DFT results

Calculations on Cu2Ni2Mn (space group I4/mmm, no. 139) with GGA-PBE yield a magnetic moment of 0.78 μB/atom.

Calculations on HfSTe (space group P-3m1, no. 164) with PBE+D3(BJ) yield a mass per unit volume of 7.453 g cm⁻³, a mean nearest-neighbour distance of 2.661 angstrom, a cell parameter a of 3.657 angstrom, a c-axis lattice parameter of 13.01 angstrom and an average distance from the Hf site to its 6 nearest neighbors of 2.725 angstrom.

Calculations on α-Zr (space group P63/mmc) (-3.6% biaxial strain in the (0001) plane) with GGA-PBEsol (remark: without LO-TO splitting) yield a top zone-centre optical mode of 178 cm⁻¹.

Calculations on Al2NAs (space group Pmn2_1, no. 31) (+2% [100] uniaxial strain) with PET-MAD-S 1.6 (machine-learned potential) yield an elastic strain energy of 2.734 meV/atom and an applied uniaxial stress (σ > 0 for tension) of 2.813 GPa.

With HSE, we obtain for ZnMgSi2N4 (space group Pc, no. 7) (-1.2% [010] uniaxial strain) a theoretical band gap of 5.04 eV.

With GGA-PBE, we obtain for FeRuBi2O6 (space group R3, no. 146) (-0.8% [0001] uniaxial strain) a largest on-site spin moment of 3.680 μ_B and an applied uniaxial stress (σ > 0 for tension) of -0.292 GPa.

Calculations on Hf2CS2 (space group I4/mmm, no. 139) with r²SCAN+D3(BJ) (remark: doubtful) yield a DOS within ~0.2 eV of EF of 0.048 states/eV per atom.

With GGA-PBEsol, we obtain for rutile titanium(IV) oxide (-0.5% (001) biaxial strain) a strain component in the direction normal to (001) of 0.339 %.